DFT results

| compound | case | theory | remark | result |
|---|---|---|---|---|
| fluorinated (001) surface of monoclinic HfO2 with a bridging F coverage of 7.6 nm⁻² | O atom (bonded to H and O, and to Hf of the surface; donating an H bond to F, donating an H bond to O; one of 2 alike) of intact adsorbed H2O2, θ = 0.95 nm⁻² | r2SCAN on r2SCAN+rVV10 geometries | one of several forms of this termination; the surface is metastable, as it has a lower form; less sure, as electrons probably drifted into a level that the hole pulls down | final-state Bader charge of O, including the core-hole charge -0.41 e; Bader electron gain ΔN of the adsorbate in response to core ionization (overestimates the transferred charge) 0.27 |
| silanol-terminated SiO2 (α-cristobalite, (101) face) with 4.9 single ≡Si–OH sites per nm² | O atom (in CHO2Ru; bonded to C and Ru; accepting an H bond from O; one of 2 alike) of the adsorbed product of the step O-Ru(C5H5)* + HCOOH → O-Ru(O2CH)* + CpH (earlier: RuCp2 binds at O-H and loses Cp as CpH), θ = 0.61 nm⁻² | r2SCAN on r2SCAN+rVV10 geometries | the product may have lower forms | Bader atomic charge q(O) in the electronic ground state -1.18 e; final-state Bader charge of O, including the core-hole charge -0.70 e; Bader electron gain ΔN of the adsorbate in response to core ionization (overestimates the transferred charge) 0.27; range (max − min) of O 1s shifts over like atoms in the initial-state approximation 0.10 eV |
| m-ZrO2 | complex of titanium substituting for zirconium and magnesium substituting for zirconium (Ti(Zr)–Mg(Zr)), net charge -2 e | r2SCAN | - | O Bader charge (one atom, 3.0 Å from the defect center) -1.33 e; O Bader charge (one atom, 3.2 Å from the defect center) -1.34 e; O Bader charge (one atom, 3.6 Å from the defect center) -1.33 e; O Bader charge (one atom, 3.9 Å from the defect center) -1.35 e; average net Bader charge of 2 oxygen atoms at a distance of 4.1 Å from the defect centre -1.36 e; Zr Bader charge (one atom, 4.3 Å from the defect center) 2.65 e |